Simulation summary

the aqueous cleavage of the Ge-O bond of Ge(OH)3-OSiH3 (a cluster model of SiGe's oxide) by OH⁻, no further explicit waters, etchant at 1 mol/L, associative path by LC-ωPBE-D3(BJ)/SMD//B3LYP-D4 (remark: this method missed its lab check; with so few waters the separated reactants lie too high, so the etchant seems too reactive) => Gibbs energy of the reactant complex relative to the separated reactants (25 °C) -50.5 kJ/mol, Gibbs energy of the first transition state relative to the separated reactants (Ge-O forms and H transfer, 25 °C) -5.8 kJ/mol, Gibbs energy of the intermediate relative to the separated reactants (adduct, 25 °C) -70.5 kJ/mol, Gibbs energy of the second transition state relative to the separated reactants (Ge-O breaks, 25 °C) -33.1 kJ/mol, Gibbs energy of the product complex relative to the separated reactants (25 °C) -47.1 kJ/mol
NH2O⁻ etching of the Si–As bond of SiH2(OH)–AsH2 in water, a cluster representation of arsenic-doped silicon, 3 further explicit waters, etchant at 1 mol/L, associative path by ωB97M-V/SMD//B3LYP-D4 (remark: this method missed its lab check) => Gibbs energy of the reactant complex relative to the separated reactants (25 °C) -18.6 kJ/mol, Gibbs energy of the first transition state relative to the separated reactants (Si-O forms, 25 °C) 15.7 kJ/mol, Gibbs energy of the first intermediate relative to the separated reactants (adduct, 25 °C) -12.2 kJ/mol, Gibbs energy of the second intermediate relative to the separated reactants (with the bond broken and a new group on the center, 25 °C) -31.7 kJ/mol, Gibbs energy of the third transition state relative to the separated reactants (H transfer, 25 °C) -18.5 kJ/mol, Gibbs energy of the product complex relative to the separated reactants (25 °C) -77.1 kJ/mol